Calculated properties

Formula  Symmetry  System  Method  Remark  Result
Bi2OS2  P4/nmm, tetragonal  point defect C(S) (4-fold site), 25% C-doped  HSE06+D3(BJ)  doubtful: the moment doesn't fit the electron count, so bands are partly filled on this k-mesh  calculated HOMO-LUMO gap 0.000 eV; total spin magnetic moment of the cell 1.75 Bohr magnetons; maximum atom-resolved spin moment 0.703 Bohr magnetons
CsLiTiF6(11-20) surface  P312, trigonal  thickness t = 10.6 Å  hybrid DFT (HSE06)  -  IP 8.14 eV